DFT results

Q: What does r2SCAN+rVV10 give for the etch step (*Ge)2GeF2 + H2O(g) → (*Ge)GeF2(OH) + *GeH (H2O breaking the Ge-Ge back bond; once the site has reacted with 1 F2) on Ge(100)(2×1) with two F atoms per dimer (one on each Ge) (simulation box with 1.28 nm² in-plane area)?
A: The zero-point contribution to the activation barrier measured from the adsorbed reactant is -0.15 eV, the change in zero-point energy from the separated reactants to the transition state is -0.06 eV, the ΔZPE for reactant adsorption is 0.09 eV and the ZPE correction to the reaction energy (separated reactants → product) is 0.01 eV.

Task: estimate the r2SCAN+rVV10 result for the reaction O-NbF4* + H2O → O-NbF3(OH)* + HF (co-reactant's ligand exchange; following O-H* + NbF5 → O-NbF4* + HF; the grafted Nb is bonded to one O and one OH of the surface) on α-cristobalite SiO2(101) with 4.9 single silanols per nm² (1.63 nm² cell).
Answer: zero-point vibrational energy (ZPVE) correction to the barrier from the adsorbed state -0.04 eV, ZPE(TS) − ZPE(separated reactants) 0.04 eV, zero-point correction to the adsorption energy of the unreacted molecule 0.08 eV and zero-point vibrational energy (ZPVE) correction to the energy of reaction, from separated reactants to separated products -0.02 eV

Q: What does r2SCAN+rVV10 give for the etch step *PH + HCl(g) → Cl (on 1 Ga) + *PH-H (HCl splitting its H-Cl bond; once the site has reacted with 1 HCl) on clean GaP(110) (periodic surface cell, 1.25 nm² in area)?
A: The zero-point energy contribution to the activation energy from the adsorbed state is -0.06 eV, the zero-point vibrational energy correction to the TS energy, with separated reactants as the zero of energy is -0.04 eV, the ΔZPE of adsorption before reaction is 0.01 eV and the zero-point energy correction to the reaction energy, from separated reactants to product is 0.07 eV.

Task: estimate the r2SCAN+rVV10 result for the etch step (*N)SiF3 + Cl(g) → *N• + SiClF3(g) (Cl• breaking the last Si-N back bond, from the Si side; once the site has reacted with 2 HF) on β-Si3N4(0001) at a coverage of 6.0 F nm⁻² plus 6.0 NH nm⁻² (periodic surface cell, 1.50 nm² in area).
Answer: zero-point energy contribution to the activation energy from the adsorbed state -0.04 eV

Task: estimate the r2SCAN+rVV10 result for the reaction Si-H* + Co(iPr-amd)2 → Si-Co(iPr-amd)* + HiPr-amd (ligand exchange on a hydrogen-ended surface; iPr-amd = N,N'-diisopropylacetamidinato) on Si(100)-(2×1) with H-Si-Si-H surface dimers (slab model with a 1.18 nm² lateral cell) (remark: crowded by its periodic images).
Answer: ZPE contribution to the surface reaction barrier Ea, referenced to the adsorbed reactant -0.07 eV

Q: What does r2SCAN+rVV10 give for the etch step *ZrBr2 + HBr(g) → *ZrBr2-Br + H (on 1 O), where Br is shared with Zr (HBr splitting its H-Br bond; once the site has reacted with 2 HBr) on clean monoclinic ZrO2(001) surface (simulation box with 1.07 nm² in-plane area) (remark: the molecule first splits at other atoms; the saddle may be that of another motion; the surface is metastable, as it has a lower form)?
A: The zero-point contribution to the activation barrier measured from the adsorbed reactant is 0.12 eV and the change in zero-point energy from the separated reactants to the transition state is 0.15 eV.

Q: What does r2SCAN+rVV10 give for the reaction ZnEt2 → ZnEt* + Et* (dissociative adsorption) on bare monoclinic HfO2(-111) (simulation box cross-sectional area: 1.31 nm2)?
A: The zero-point vibrational energy (ZPVE) correction to the barrier from the adsorbed state is 0.01 eV, the ZPE(TS) − ZPE(separated reactants) is 0.00 eV, the zero-point correction to the adsorption energy of the unreacted molecule is -0.01 eV and the zero-point correction to the reaction energy from the separated reactants to the product is 0.00 eV.

Q: What does r2SCAN+rVV10 give for the reaction NH3 → NH2* + H* (dissociative adsorption) on bare Cu(110) (1.08 nm² cell)?
A: The ZPE contribution to the surface reaction barrier Ea, referenced to the adsorbed reactant is -0.18 eV, the ZPE correction to the apparent activation barrier, measured from the separated reactants is -0.09 eV, the zero-point correction to E_ads before reaction is 0.10 eV and the zero-point energy correction to the reaction energy from the separated reactants to the product is -0.06 eV.